First-principles data

crystal & space group & system & method & result \\
\hline
cubic double perovskite strontium zinc tungstate & - & - & r2SCAN & computed band gap 3.26 eV \\
scandium tantalate (100) surface & Cmmm & film 13.3 angstroms in thickness & PBEsol & ionization energy 6.76 eV \\